First-principles data

Formula  Space group  Method  Result
NiAg₂  No. 164  PBEsol  lowest optical-branch frequency at the BZ center (negative for an imaginary mode) 71.64 cm^-1; RI at 589 nm 2.338; RI at 193 nm 1.188; k (193 nm) 1.522
AuLiF₂  No. 166  PBEsol  enthalpy of formation -1.84 eV/atom